Task: estimate the GGA-PBEsol result for wurtzite GaN with Cr on 4.17% of the cation sites (stress-free, one quasi-random Ga46Cr2N48 cell) (remark: not checked against measurements).
Answer: unit-cell edge length a 3.187 Å and c-axis lattice parameter 5.179 Å